Q: What does PBE give for rhombohedral TiTaSi2 (R-3m, rhombohedral)?
A: The density of states within about 0.2 eV of the Fermi level is 0.597 states/eV per atom and the mean Fermi velocity is 4.095 10⁵ m/s.

Q: What does PBE give for Sn3C2Ge (I-4m2) (+0.75% uniaxial strain along [110]) (remark: doubtful)?
A: The density of states within about 0.2 eV of the Fermi level is 0.115 states/eV per atom.

Task: estimate the RPBE result for orthorhombic MoRh (Cmmm, orthorhombic) (on the lattice of MoAg).
Answer: density of states within about 0.2 eV of the Fermi level 1.716 states/eV per atom and mean Fermi velocity 3.322 10⁵ m/s

Q: What does WC give for trigonal SiC (P3m1, trigonal)?
A: The density of states within about 0.2 eV of the Fermi level is 0.322 states/eV per atom.

Task: estimate the AM05 result for tetragonal YIn4N5 (I4/mmm, tetragonal).
Answer: density of states within about 0.2 eV of the Fermi level 0.132 states/eV per atom

Task: estimate the PBEsol result for Cu3Au-type MnNi3.
Answer: density of states within about 0.2 eV of the Fermi level 1.078 states/eV per atom, mean Fermi velocity 2.505 10⁵ m/s, spin polarisation near the Fermi level 9.89 % and largest spin moment on one atom 3.002 μB
Experimentally, it has an ordered moment of 3.2 μB (for Mn, ordered alloy).

Task: estimate the PBEsol result for tetragonal Mn2Cu3 (I4/mmm, tetragonal) (-1% uniaxial strain along [100]).
Answer: density of states within about 0.2 eV of the Fermi level 0.631 states/eV per atom, spin polarisation near the Fermi level -42.35 %, largest spin moment on one atom 3.450 μB, energy relative to the unstrained cell -0.008 meV/atom and uniaxial stress, positive in tension 0.021 GPa

Q: What does SCAN give for cubic LiSc2Pt (Fm-3m, cubic)?
A: The density of states within about 0.2 eV of the Fermi level is 0.761 states/eV per atom and the mean Fermi velocity is 2.264 10⁵ m/s.

Q: What does PBE give for hexagonal Ti3Co3Ge2Si (P-6, hexagonal)?
A: The density of states within about 0.2 eV of the Fermi level is 0.800 states/eV per atom.

Q: What does MS2 give for RhCo (P-6m2) (+2% biaxial strain in the (0001) plane, other dimensions held)?
A: The density of states within about 0.2 eV of the Fermi level is 0.945 states/eV per atom, the mean Fermi velocity is 3.832 10⁵ m/s, the spin polarisation near the Fermi level is -45.08 % and the largest spin moment on one atom is 2.137 μB.

Task: estimate the PBE result for orthorhombic Hg3SnSe2Te2 (Pmmm, orthorhombic).
Answer: density of states within about 0.2 eV of the Fermi level 0.305 states/eV per atom

Task: estimate the r²SCAN result for ZrTiWSi6 (P2).
Answer: density of states within about 0.2 eV of the Fermi level 0.237 states/eV per atom